Calculated properties

Within r2SCAN + spin-orbit coupling, tetragonal Zn₂AsI in I4̄2d is found to have a r2SCAN+SOC band gap of 1.69 eV. Within r2SCAN + spin-orbit coupling, monoclinic PtP₂O₇ in P2₁/c is found to have a r2SCAN+SOC band gap of 2.02 eV.